First-principles data

[r²SCAN+rVV10] tetragonal (P42/nmc) Hf0.5Zr0.5O2 with Gd on 12.5% of the cation sites and Nb on 12.5% of the cation sites, stress-free, one quasi-random Hf12Zr12Gd4Nb4O64 cell (remark: this method missed its lab check): total energy difference with respect to the polar Pca2_1 polymorph = -16.7 meV per formula unit